crystal; space group; system; method; remark; result
YNbSi; P4/nmm, tetragonal; -; r²SCAN+SOC; -; volume 20.8 Å³/atom
ordered PtS0.25Se1.75; P3m1, trigonal; neutral Li(i) center, 36-atom cell, from the pure elements; MACE-MPA-0 (machine-learned potential); doubtful: it includes the strain energy of another functional's geometry; formation energy -1.02 eV
SrLaRh2N2; P-4m2; C substituting for N, 1 in 8; HSE12s; -; density of states within about 0.4 eV of the Fermi level 0.259 states/eV per atom
Cu3VS3Te; R3m, rhombohedral; Bi(Te) center, 1 in 4; DFT-HSE06; doubtful: it includes the strain energy of another functional's geometry; substitution energy 2.12 eV
W2SSeTe2; P3m1; neutral Se vacancy, 24-atom cell; evGW0@r²SCAN; -; "calculated widest gap near the Fermi level 0.811 eV; calculated gap between filled and empty levels 0.811 eV"
WMo3S6Te2; P-6m2, hexagonal; neutral Mo(i) center, 36-atom cell, from the pure elements; mBEEF; doubtful: it includes the strain energy of another functional's geometry; formation energy 2.99 eV
SrPdAgGe2; I-4m2, tetragonal; Sb(Ge) center, 1 in 10; HSE12s; -; density of states within about 0.4 eV of the Fermi level 0.347 states/eV per atom
manganese gallate (MnGa2O4); C2/m, monoclinic; (010) slab, 7.5 Å film; vdW-DF-cx; not the ground state; ionization energy 4.36 eV